Task: estimate the rev-vdW-DF2 result for atomic Ni adsorbed on Al/Ni-terminated NiAl(110) precovered with 2.1 I per nm² (0.94 nm² surface supercell).
Answer: shortest adsorbate-to-substrate Ni–Al bond distance 2.32 Å and shortest adsorbate-surface Ni-Ni bond length 2.68 Å